First-principles data

hexagonal ZnTa$_3$B$_8$ [P6/mmm] | DFT (PBEsol) | formation energy from the elements -0.5 eV atom⁻¹
orthorhombic La$_2$PdCu [Amm2] | PET-OMAD-S (machine-learned potential) (remark: doubtful: it relaxed to a cell whose proportions differ from the given one's by over 8%) | formation energy from the elements -0.5 eV atom⁻¹
monoclinic KNaIn$_2$I$_4$ [P2/m] | PET-OMAD-S (machine-learned potential) | formation energy from the elements -1.0 eV atom⁻¹
monoclinic Li$_2$PbGeTe$_2$SSe [Cm] | DFT (PBEsol) | formation energy from the elements -0.6 eV atom⁻¹
cubic AgCr$_4$NiSe$_8$ [F$\bar{4}$3m] | PET-OMat-S (machine-learned potential) | formation energy from the elements -0.4 eV atom⁻¹
Ga5As4Sb [I-4m2] | PET-OMAD-S (machine-learned potential) | formation energy from the elements -0.3 eV atom⁻¹
monoclinic Zr$_6$ScGa$_2$N$_3$ [C2/m] | MACE-MPA-0 (machine-learned potential) | formation energy from the elements -1.1 eV atom⁻¹
orthorhombic ordered AlP$_{0.75}$As$_{0.25}$ [Amm2] | DFT (PBEsol) | formation energy from the elements -0.5 eV atom⁻¹
monoclinic BaSr$_2$CaS$_4$ [P2/m] | optB88-vdW | formation energy from the elements -2.5 eV atom⁻¹
trigonal IrRh$_5$Ni$_3$ [P31m] | DFT (r2SCAN) | formation energy from the elements 0.0 eV atom⁻¹
triclinic CdNSe$_2$S [P$\bar{1}$] | r2SCAN+D3(BJ) | formation energy from the elements 0.1 eV atom⁻¹
cubic SrCaAuSb [F$\bar{4}$3m] | DFT-LDA | formation energy from the elements -0.9 eV atom⁻¹
MgYGaSn [Pmmm] | hybrid DFT (HSE06) (remark: doubtful: it includes the strain energy of another functional's geometry) | formation energy from the elements -0.5 eV atom⁻¹
monoclinic InSe [C2/m] | r2SCAN+rVV10 | formation energy from the elements -0.6 eV atom⁻¹ [experiment: InSe (phase not stated): formation enthalpy -118 kJ/mol, or -0.6115 eV/atom (298.15 K)]
orthorhombic Al$_3$BP$_4$ [Amm2] | PET-MAD-S 1.6 (machine-learned potential) | formation energy from the elements -0.5 eV atom⁻¹
monoclinic ordered TiSi$_{0.5}$Ge$_{0.5}$ [P2/m] | PET-OMAD-S (machine-learned potential) | formation energy from the elements -0.6 eV atom⁻¹
orthorhombic RuPt$_3$ [Pmmm] | BEEF-vdW | formation energy from the elements 0.0 eV atom⁻¹
tetragonal LaMnCoP$_2$ [I$\bar{4}$m2] | DFT (PBEsol) | formation energy from the elements -1.1 eV atom⁻¹
tetragonal MgLaNO [P4/mmm] | RPA@r2SCAN | formation energy from the elements -1.8 eV atom⁻¹
triclinic Hg$_3$As$_2$Cl$_2$ [P$\bar{1}$] | DFT-LDA | formation energy from the elements -0.3 eV atom⁻¹
tetragonal Hf$_2$ZnCu [P4/mmm] | LAK (remark: doubtful: it includes the strain energy of another functional's geometry) | formation energy from the elements -0.1 eV atom⁻¹
hexagonal Sc$_2$S [P6$_3$mc] | SevenNet-l3i5 (machine-learned potential) | formation energy from the elements -1.2 eV atom⁻¹
monoclinic InAl$_2$PAs$_2$ [Cm] | PET-OMat-S (machine-learned potential) | formation energy from the elements -0.4 eV atom⁻¹
Ba2ZnCd3Al2Si2 [C2] | PET-OMAD-S (machine-learned potential) | formation energy from the elements -0.3 eV atom⁻¹
TaNbCu3Ag3 [P4mm] | DFT (r2SCAN) | formation energy from the elements 0.3 eV atom⁻¹
cubic GaP [Pa$\bar{3}$] | hybrid DFT (HSE06) (remark: doubtful: it includes the strain energy of another functional's geometry) | formation energy from the elements -0.3 eV atom⁻¹ [experiment: GaP (cubic, F-43m): formation enthalpy -102 kJ/mol, or -0.529 eV/atom]
tetragonal CaMgIn [I4/mmm] | DFT (r2SCAN) | formation energy from the elements -0.4 eV atom⁻¹
AuSbSe2 [R-3m] | TPSS (remark: doubtful: it includes the strain energy of another functional's geometry) | formation energy from the elements 0.0 eV atom⁻¹
rhombohedral SrAu$_2$Cd [R$\bar{3}$m] | SevenNet-0 (machine-learned potential) | formation energy from the elements -0.6 eV atom⁻¹
trigonal GaInAsSb [P3m1] | r2SCAN+D4 | formation energy from the elements -0.3 eV atom⁻¹
rhombohedral Sc$_3$Bi$_2$ [R$\bar{3}$m] | DFT (PBEsol) | formation energy from the elements -0.5 eV atom⁻¹
orthorhombic TaVAsP [Imm2] | DFT (r2SCAN) | formation energy from the elements -0.8 eV atom⁻¹